Computed values

1. Ca2ZnGa6 in C2/m, (110) surface, 20.1 Å film: HSE06 calculated bandgap 0.0 eV
2. RaSrBr₄ in R3̄m, neutral vacancy on the strontium sublattice, periodic cell with 24 atoms: ωB97X (remark: doubtful: a hybrid seldom loses a moment, so this one has probably kept a false state from its start) calculated widest band gap in the vicinity of the Fermi level 5.626 eV, total spin moment ms of the cell 0.000 μB, highest spin magnetic moment among all atomic sites 0.000 μB
3. TaFe₂Ni₉ in P4/mmm, neutral vacancy on the nickel sublattice (site 1 of 4), periodic cell with 48 atoms: PBEsol N(E) within ~0.4 eV of EF 0.780 states/eV per atom, spin polarization near EF -43.81 %, total spin moment ms of the cell 37.92 μB, highest spin magnetic moment among all atomic sites 3.010 μB
4. IrCo₄ in I4/mmm: LDA (remark: doubtful: it includes the strain energy of another functional's geometry) E_f 0.1 eV/atom
5. ScRhAs in P31m, phosphorus on the arsenic site (next to 6 Rh and 3 Sc), site fraction 1/9: HSE06 N(E) within ~0.4 eV of EF 0.470 states/eV per atom
6. ordered W₀.₅Mo₀.₅S₀.₅Se₁.₅ in P2₁/m, freestanding sheet, 1-layer slab: HSE06@PBE calculated bandgap 2.1 eV
7. Rb2Zn2OS2 in C2/m, neutral Rb vacancy, 28-atom cell, from the pure elements: optB88-vdW (remark: doubtful: it includes the strain energy of another functional's geometry) formation enthalpy 3.6 eV
8. delafossite silver indium oxide, scandium on the silver site, site fraction 1/7: BLYP (remark: doubtful: it includes the strain energy of another functional's geometry) substitution energy -2.8 eV
9. Ga₂GeTe in I4̄2d, (110) facet, 8.4-Å-thick slab: HSE06 ⟨dNN⟩ 2.514 Å, film thickness (nucleus to nucleus) 7.273 Å, shortest interatomic distance 2.434 Å
10. CrGaAl₂ in I4/mmm: PBEsol N(E) within ~0.4 eV of EF 0.373 states/eV per atom, highest spin magnetic moment among all atomic sites 1.657 μB
11. gallium(II) iodide in C2, (100) facet, 20.6-Å-thick slab: PBEsol electron affinity (EA) 4.0 eV
12. Cs₂AgNbS₄ in Fddd, (010) facet, 17.6-Å-thick slab: PBEsol γ_surf 0.2 J/m²
13. NaHgSe in C2/m, neutral sodium on the mercury site, 24-atom simulation cell, with respect to the elemental phases: LDA (remark: doubtful: it includes the strain energy of another functional's geometry) formation enthalpy -0.2 eV
14. Mg₂GaPN₄ in Pmn2₁: PBEsol me* 0.31 mₑ
15. ScZrSi in P4/nmm, neutral vacancy on the silicon sublattice, 24-atom simulation cell, with respect to the elemental phases: vdW-DF3-opt1 formation enthalpy 3.2 eV
16. Ru₆Pt in R3̄m: PBEsol N(E) within ~0.2 eV of EF 1.088 states/eV per atom
17. GaAl₄N₂As₃ in R3m: r2SCAN unit cell dimension a 3.671 Å, unit cell dimension c 45.35 Å, density 4.050 g/cm^3, ⟨dNN⟩ 2.140 Å, shortest interatomic distance 1.858 Å
18. Sn₂Ge₄SeTe₅ in Pm, neutral vacancy on the tellurium sublattice (site 5 of 5), periodic cell with 48 atoms: SCAN calculated gap between the highest occupied and lowest unoccupied levels 0.000 eV
19. CoNi₂Te₂ in Ibam, (010) facet, 10.4-Å-thick slab: HISS workfunction 4.8 eV
20. Bi₄Sb₂Se₄Te₅ in P1, lead on the antimony site (next to 4 Se and 2 Te), site fraction 1/4: HSE06+D3(BJ) calculated widest band gap in the vicinity of the Fermi level 0.385 eV, calculated gap between the highest occupied and lowest unoccupied levels 0.000 eV
21. LiMgPdSn in F-43m: LDA N(E) within ~0.2 eV of EF 0.273 states/eV per atom, avg. Fermi velocity vF 9.693 10⁵ m/s
22. Y6AsSb5 in C2/m, neutral Y-on-Sb antisite (site 2 of 3), 36-atom cell: mTASK N(E) within ~0.4 eV of EF 0.239 states/eV per atom
23. HPN2 in P212121, (100) surface, 9.3 Å film: PBEsol ionization potential 5.9 eV
24. ordered Sc₀.₃₇₅In₀.₁₂₅Al₀.₅N in Cm, tin on the aluminum site (site 4 of 4), site fraction 1/8: r2SCAN+D3(BJ) substitution energy 4.3 eV
25. LaPd₂Al₃ in P6/mmm, nickel on the palladium site, site fraction 1/12: r2SCAN N(E) within ~0.4 eV of EF 0.469 states/eV per atom
26. MgAuIn in F4̄3m: PBEsol (remark: doubtful) N(E) within ~0.4 eV of EF 0.430 states/eV per atom
27. SnGeSi₁₀ in P3m1, neutral germanium on the silicon site (site 5 of 10), periodic cell with 48 atoms: BLYP calculated gap between the highest occupied and lowest unoccupied levels 0.126 eV
28. Ta₂PtAl₃ in P6₃/mmc, (101̄0) facet, 8.9-Å-thick slab: r2SCAN N(E) within ~0.2 eV of EF 0.591 states/eV per atom
29. ordered Cd₀.₇₅Hg₀.₂₅Te in I4̄2m, antimony on the tellurium site, site fraction 1/16: HSE06 calculated widest band gap in the vicinity of the Fermi level 0.916 eV, calculated gap between the highest occupied and lowest unoccupied levels 0.000 eV; vs lab value: Cd0.75Hg0.25Te (alloy, F-43m): optical gap 1.03 eV (film, electrodeposited, annealed at 300 C, optical absorption)
30. TiTa₅Al₂C₄ in P3m1, niobium on the titanium site, site fraction 1/4: HSE06 N(E) within ~0.4 eV of EF 0.208 states/eV per atom
31. MoNiCu2 in P4mm: PET-OMat-S (machine-learned potential) (remark: without LO-TO splitting) top zone-centre optical mode 255 cm^-1
32. scandium aluminate in P2₁/m, (010) facet, 11.3-Å-thick slab: HSE06 ionization potential 6.4 eV